Simulation summary

An O atom (bonded to 1 In, 1 Ga and 1 Zn; to 2 In, 1 Ga and 1 Zn without the defect; 3.43 Å from the defect) at an O vacancy with one H 4.4 Å away (charge -1; as H on metal; the missing O was bonded to 3 In; the metals nearest to the vacant site are In at 1.5 Å, In at 2.2 Å, Ga at 2.5 Å, In at 2.7 Å and In at 3.5 Å) in non-crystalline In–Ga–Zn oxide with [In]:[Ga]:[Zn] = 3:1:2 was studied in DFT-r2SCAN (remark: not checked against measurements; a learned potential made the glass; it may ionize in a larger cell; metals trap two of the electrons, and in HSE06 such forms are almost never as stable as charge +1; includes a lasting rearrangement of the glass; without the cell's charged background, about 0.2 eV higher per unit of positive charge; with the core hole its sign may differ), where its initial-state chemical shift of the O 1s binding energy from its mean in the defect-free film equals 0.12 eV and its change in the atom's initial-state O 1s binding energy on introducing the defect equals -0.40 eV.

Within r²SCAN+rVV10, a near-interface N dangling bond back-bonded to three Ga for SiO$_{2}$ on polar GaN faces (0.8 Å into the GaN from interface 2, the N face, (000-1), of GaN against SiO2, total charge 0, reaction: N-H + H′2 → N-H′ + HH′) (remark: one path at one site in one model; not checked against measurements) is found to have an initial-state energy E$_{IS}$ referenced to the isolated neutral passivated dangling bond and H$_{2}$(g) of -0.12 eV, an E$_{TS}$ − [E(neutral passivated site) + E(H$_{2}$, gas)] of 1.99 eV and an energy of the reaction end point, taking the isolated charge-neutral passivated site plus H$_{2}$(g) as zero of -0.12 eV.

the gas-phase dissociative electron attachment e⁻ + Te(OH)(OtBu) → Te(OtBu) + OH⁻ was studied in CCSD(T)//ωB97X-D3(BJ) (remark: not checked against measurements), where its thermochemical threshold at 0 K equals 1.13 eV.

The band of the antisymmetric C-H stretch of CH3 bonded to three Ru (one mode per cell) at the reacting site before the step Me* + H* → CH4 (earlier: CH4 dissociates at a bond to H) on bare Ru(0001) surface (supercell cross-section 1.0 nm²) was studied in rev-vdW-DF2 (remark: not checked against measurements), where its infrared intensity I$_{⊥}$ (per cell, field perpendicular to the surface plane) equals 0.0 km/mol.

an additional O atom in a-TaB$_{2}$ (cell-averaged, highest barrier point of the easiest cell-spanning diffusion path) was studied in DFT-r2SCAN (remark: a learned potential made the glass), where its distance from O to the nearest host atom equals 1.75 angstrom and its CN(O) equals 3.3.

An O atom (of a hydroxyl; neighbours Ga at 1.91 Å (which has 5 O), Zn at 2.07 Å (5 O); H at 0.971 Å; 0.97 Å from the defect) at interstitial H (charge +1; as a hydroxyl; nearest metals Ga at 2.3 Å, Ga at 2.4 Å, Zn at 2.5 Å, Zn at 2.9 Å and Ga at 3.1 Å) in non-crystalline In–Ga–Zn oxide with [In]:[Ga]:[Zn] = 1:3:2 was studied in r²SCAN with a full core hole (remark: such values missed their lab check; a learned potential made the glass; includes a lasting rearrangement of the glass), where its ΔE$_{onset}$ (O K-edge XAS, relative to the same atom without the defect) equals 1.53 eV and its centre-of-gravity shift of the O K-edge absorption spectrum with respect to the same atom in the defect-free cell equals 1.02 eV.

One impact of a neutral 25 eV Xe atom on bare monoclinic HfO2(-111) (incident along the normal, aimed at a point 0.1 Å from the highest Hf atom, on a line that passes 1.69 Å from O at the top and 0.10 Å from Hf 0.9 Å below the top, slab at 0 K, depths below the host's highest atom, negative above it) was studied in r²SCAN molecular dynamics (remark: one trajectory, not a mean), where its projectile depth at 1.3 fs equals -3.87 angstrom, its projectile depth at 11.6 fs equals -3.25 angstrom, its projectile depth at 22.3 fs equals -2.60 angstrom, its projectile depth at 33 fs equals -1.95 angstrom, its projectile depth at 43.8 fs equals -1.33 angstrom and its projectile depth at 55.7 fs equals -0.85 angstrom.

Within RPBE on rescaled r²SCAN geometries, an unsupported (11$\bar{2}$0) film with a thickness of 1 nm, made of Al$_{3}$Ni$_{2}$ (space group P$\bar{3}$m1) (5 atomic layers thick, [1$\bar{1}$00] transport direction, T = 300 K) (remark: not checked against measurements) is found to have a ballistic conductance per unit width of 7.35 G₀/nm, a specific ballistic conductance G$_{b}$/A of 0.560 ×10¹⁵ S/m², an area-normalized ballistic conductance relative to bulk of 0.958 and a conductivity relative to bulk at the same constant relaxation time of 0.592.